Calculated properties

Crystal; Symmetry; Method; Result; expt.
tetragonal Li4Pt2AlGe; P-4m2, no. 115; r2SCAN; "Pt-5d N(E_F) per eV per Pt atom 0.30; Al-3p N(E_F) per eV per Al atom 0.61; Ge-4s N(E_F) per eV per Ge atom 0.047; Ge-4p N(E_F) per eV per Ge atom 0.71"; -
CaAlPO; Pmc21; r2SCAN; "magnitude of the O quadrupole coupling constant 2.53 MHz; max. NQR freq. (O) 0.695 MHz"; -
rhombohedral Th3N4; R-3m, no. 166; r²SCAN shifted to the HSE06 gap; "RI (long-wavelength limit) 2.72; clamped-ion dielectric permittivity ε(∞) 7.37; n at 589 nm 2.89; zero-frequency electronic birefringence Δn(0) 0.083; Δn at 589 nm 0.091; direct optical absorption onset E_onset at 1 μm⁻¹ 3.13 eV"; -
rhombohedral TiSe2; R-3m, no. 166; r²SCAN+rVV10; "G 17.4 GPa; Young's modulus 44.6 GPa; Poisson ratio 0.29; density 5.01 g/cc; bulk modulus 29.7 GPa; elastic anisotropy index Aᵁ 8.5"; TiSe2 (hexagonal, P-3m1): density = 5.26 g/cm³
orthorhombic LaYAu2; Amm2, no. 38; r2SCAN; DOS at E_F with SOC 0.64 per eV per atom; -
tetragonal LaAu2In2; P4/nmm, no. 129; r2SCAN; DOS at E_F with SOC 0.54 per eV per atom; -
Ca2AgZnF8; P-1; r2SCAN; volume per atom 13.1 Å^3/atom; -
tetragonal NbRh2Au; P4/mmm, no. 123; r2SCAN; "number of 4d electrons per niobium atom in filled states 4.0; Nb 4d-band center vs. E_F (occupied states) -3.72 eV; number of 4d electrons per rhodium atom in filled states 8.3; Rh 4d-band center vs. E_F (occupied states) -3.06 eV; number of 5d electrons per gold atom in filled states 9.5; Au 5d-band center vs. E_F (occupied states) -5.72 eV"; -